First-principles data

crystal  space group  functional  E_f [eV per atom]
AgPt2Mg6  P-3m1, No. 164  DFT-r2SCAN  -0.5
YSeCl  Pmmn, No. 59  r2SCAN+rVV10  -2.4
AlCu2Sc8  C2/m, No. 12  DFT-r2SCAN  -0.1
MgCaK2P2  Ibam, No. 72  r2SCAN+rVV10  -0.9